Calculated properties

Calculations on a lead dopant on an indium site (site 2 of 3) in Al2 As6 Ga1 In3 (space group Cm, monoclinic) (1 out of 9) with DFT (PBEsol) yield a substitution energy of 1.3 eV.